Computed values

ωB97M-V//r2SCAN+rVV10 predicts that the reaction O-H* + HfCl4 → O-HfCl3* + HCl at a full inhibitor layer of pinacolborane (bound by HBpin + H* → BC6H12O2* + H2; 3.3 per nm²), less one molecule per cell, on non-crystalline HfO$_2$ with 6.7 surface OH groups per square nanometer (1.19 nm² cell) (remark: not checked against measurements; one patch of a glass that a learned potential made; the top may be a constrained point on the way into the layer) has a transition-state energy (relative to the separated reactants) of -0.78 eV and a shift of the transition-state energy by the inhibitor (inhibited less uninhibited surface, each at its best site) of 0.82 eV. optB88-vdW//r2SCAN+rVV10 gives the reaction Y(MeCp)3 → C18H20Y* + H* (by C-H scission; Y(MeCp)3 = tris(methylcyclopentadienyl)yttrium) at a full inhibitor layer of aniline (bound by aniline → C6H6N* + ½ H2; 2.7 per nm²), less one molecule per cell, on W(110) (clean surface) (1.48 nm² cell) (remark: not checked against measurements; an unconfirmed saddle) a transition-state energy (relative to the separated reactants) of -0.91 eV, an activation barrier (from the adsorbed state) of 0.49 eV and a shift of the transition-state energy by the inhibitor (inhibited less uninhibited surface, each at its best site) of 2.06 eV. optB88-vdW//r2SCAN+rVV10 gives the reaction Hf(NMe2)4 → C8H23HfN4* + H* (by C-H scission; Hf(NMe2)4 = tetrakis(dimethylamido)hafnium) at a full inhibitor layer of butanoic acid (bound by nPrCOOH → C4H7O2* + ½ H2; 6.1 per nm²), less one molecule per cell, on Cu(111) (clean surface) (1.48 nm² cell) (remark: not checked against measurements; an unconfirmed saddle; the inhibitors move aside, over an unknown barrier) a transition-state energy (relative to the separated reactants) of 1.56 eV and an activation barrier (from the adsorbed state) of 2.36 eV. optB88-vdW//r2SCAN+rVV10 predicts that the reaction O-[C3H9Si]* + Mo(MeCp)(CO)2(NO) → O-Mo(CO)2(NO)* + [C3H9Si]MeCp (Mo(MeCp)(CO)2(NO) = dicarbonyl(methylcyclopentadienyl)(nitrosyl)molybdenum) at a full inhibitor layer of (dimethylamino)trimethylsilane (bound by SiMe3(NMe2) + H* → SiC3H9* + C2H7N; 2.8 per nm²), less one molecule per cell, on non-crystalline SiO$_2$ with 4.1 surface OH groups per square nanometer (1.45 nm² cell) (remark: not checked against measurements; a higher saddle may lie on the way; an unconfirmed saddle; one patch of a glass that a learned potential made; the slab has a lower form) has a transition-state energy (relative to the separated reactants) of 2.77 eV and an activation barrier (from the adsorbed state) of 3.72 eV. rev-vdW-DF2//r2SCAN+rVV10 gives the reaction [C6H5O3P]H* + Ru(EtCp)2 → [C6H5O3P]Ru(EtCp)* + EtCpH (Ru(EtCp)2 = bis(ethylcyclopentadienyl)ruthenium) at a full inhibitor layer of phenylphosphonic acid (bound by PhPO3H2 → PC6H6O3* + ½ H2; 4.5 per nm²) on bare (100) face of TiN (1.78 nm² cell) (remark: not checked against measurements; from a constrained structure, not a true saddle) a transition-state energy (relative to the separated reactants) of 6.65 eV. rev-vdW-DF2//r2SCAN+rVV10 gives the reaction C4H10N* + H2 → BuNH2 + H* at a full inhibitor layer of butylamine (bound by BuNH2 → C4H10N* + ½ H2; 2.5 per nm²) on bare Ru(0001) (1.57 nm² cell) (remark: r2SCAN+rVV10 missed its lab check on layers' densities and losses; a lower path may exist) a transition-state energy (relative to the separated reactants) of 0.27 eV and a largest barrier from a minimum on the path itself of 0.54 eV.